Computed values

Q: What does r2SCAN+rVV10 give for tetragonal potassium strontium tantalum oxide KSrTa$_2$O$_6$(110) (P4/mmm)?
A: The surface formation energy is 1.41 J m-2.

Q: What does r2SCAN give for monoclinic GdNa$_3$I$_2$Br$_4$(001) (P2$_1$/c)?
A: The surface formation energy is 0.17 J m-2.

Q: What does r2SCAN+rVV10 give for the (010) surface of LaP3O9 (C2221)?
A: The surface formation energy is 0.78 J m-2.

Task: estimate the r2SCAN result for the (103) surface of Mo4FeB3 (I4/mcm).
Answer: surface formation energy 3.35 J m-2

Task: estimate the r2SCAN result for cubic scandium titanium oxide ScTi$_3$O(111) (Pm$\bar{3}$m).
Answer: surface formation energy 1.60 J m-2

Q: What does r2SCAN+rVV10 give for chalcopyrite cadmium germanium diphosphide(102) (I$\bar{4}$2d)?
A: The surface formation energy is 0.88 J m-2.

Task: estimate the r2SCAN result for monoclinic mercury cadmium oxide HgCdO$_2$(010) (C2/m).
Answer: surface formation energy 0.65 J m-2

Task: estimate the r2SCAN result for tetragonal strontium copper oxide SrCu$_2$O$_4$(100) (P4/mnc).
Answer: surface formation energy 0.44 J m-2

Q: What does r2SCAN give for orthorhombic tantalum chromium silicide Ta$_2$Cr$_3$Si(100) (Cmcm) (non-spin-polarized)?
A: The surface formation energy is 3.14 J m-2.

Task: estimate the r2SCAN+rVV10 result for tetragonal intermetallic Ti$_2$MoPd(110) (P4/mmm).
Answer: surface formation energy 2.52 J m-2

Task: estimate the r2SCAN result for the (110) surface of GdPd2O4 (I41/a).
Answer: surface formation energy 1.55 J m-2

Task: estimate the r2SCAN result for monoclinic intermetallic La$_2$Y$_3$Pt$_4$(100) (P2$_1$/c).
Answer: surface formation energy 0.90 J m-2

Task: estimate the r2SCAN result for hexagonal HfSbH(11$\bar{2}$0) (P$\bar{6}$m2).
Answer: surface formation energy 1.22 J m-2

Q: What does r2SCAN give for orthorhombic titanium iridium nitride Ti$_3$IrN(121) (Imma)?
A: The surface formation energy is 2.35 J m-2.

Q: What does PBEsol give for monoclinic barium platinum antimonide Ba$_2$PtSb$_2$(001) (C2/m)?
A: The surface formation energy is 0.40 J m-2.

Task: estimate the r2SCAN result for tetragonal terbium palladium aluminum germanide Tb$_2$PdAl$_4$Ge$_2$(001) (I4/mmm).
Answer: surface formation energy 1.15 J m-2

Task: estimate the r2SCAN result for the (10-2) surface of Pb5Bi2S8 (C2/m).
Answer: surface formation energy 0.31 J m-2

Task: estimate the r2SCAN result for the (11-23) surface of CaSmGa (P63/mmc).
Answer: surface formation energy 0.96 J m-2

Q: What does r2SCAN give for the (121) surface of La5Al2 (Ibam) (remark: perhaps lowered by a distortion)?
A: The surface formation energy is 0.84 J m-2.

Q: What does r2SCAN+rVV10 give for the (331) surface of Y2Mn2O7 (Fd-3m) (remark: may be polar)?
A: The surface formation energy is 1.76 J m-2.

Q: What does r2SCAN give for the (0001) surface of CoCuSb2 (P-3m1)?
A: The surface formation energy is 0.90 J m-2.

Q: What does r2SCAN give for rhombohedral intermetallic Sc$_2$Ni$_3$Ir(20$\bar{2}$5) (R$\bar{3}$m) (non-spin-polarized)?
A: The surface formation energy is 2.14 J m-2.

Task: estimate the r2SCAN+rVV10 result for the (110) surface of AuSn5Se4 (I4/mmm).
Answer: surface formation energy 0.35 J m-2

Task: estimate the r2SCAN result for orthorhombic barium silver fluoride BaAg$_3$F$_6$(131) (Cmmm).
Answer: surface formation energy 0.31 J m-2

Task: estimate the r2SCAN result for the (01-11) surface of LiGdZn2Ge2 (P-3m1).
Answer: surface formation energy 0.79 J m-2

Task: estimate the r2SCAN result for orthorhombic intermetallic EuAuHg$_2$(110) (Cmcm).
Answer: surface formation energy 0.56 J m-2

Task: estimate the r2SCAN+rVV10 result for monoclinic diphosphorus tetroxide(11$\bar{1}$) (C2/c).
Answer: surface formation energy 0.14 J m-2

Q: What does r2SCAN give for monoclinic silver magnesium indium selenide AgMg$_2$InSe$_4$(11$\bar{2}$) (Cm)?
A: The surface formation energy is 0.46 J m-2.

Q: What does r2SCAN+rVV10 give for monoclinic indium thorium selenide In$_2$ThSe$_3$(20$\bar{1}$) (P2$_1$/m)?
A: The surface formation energy is 0.19 J m-2.

Q: What does r2SCAN give for the (10-13) surface of Ba3(BO3)As (P63/mmc) (remark: may be polar)?
A: The surface formation energy is 0.71 J m-2.

Q: What does r2SCAN give for orthorhombic Al$_2$CTe(210) (Pna2$_1$) (remark: may be polar)?
A: The surface formation energy is 1.03 J m-2.

Q: What does RPBE give for cubic intermetallic Fe$_9$Co$_7$(211) (Pm$\bar{3}$m)?
A: The surface formation energy is 2.33 J m-2.